Within DFT-r2SCAN, rhodium zinc antimonide (Rh3Zn2Sb) (#164) is found to have a formation energy per atom of -0.47 eV per atom. Within DD-r²SCANH, LN-type zinc tin trioxide is found to have a calculated bandgap energy of 4.13 eV. As measured, ZnSnO3 (R3c) has a band gap of 3.4 eV. calcium nickel phosphide (CaNi2P2) (#139) was studied in DFT-HSE06, where its lowest zone-center optical phonon frequency (negative if imaginary) equals 136.7 cm^-1. Within DFT (LDA), Ga2TeS4 (#12) is found to have a volume of 21.9 Å^3/atom.